crystal	system	functional	remark	binding energy E<sub>b</sub> of the molybdenum 3d5/2 level with respect to the Fermi energy after calibration to one experimental line [eV]	Mo 3d5/2 CLS relative to the substrate component [eV]
pristine Mo(110)	surface Mo atom (bonded to 10 Mo, and to 3 C of the adsorbate; level with the adsorbate-free surface's top heavy atom) beside the adsorbed product of the step aniline → NHPh* + H* (aniline dissociates at a bond to H), surface concentration Γ = 0.89 nm⁻²	RPBE ΔSCF on r²SCAN+rVV10 geometries	its lab check passed, but had no case like this; the product may have lower forms	227.68	-0.21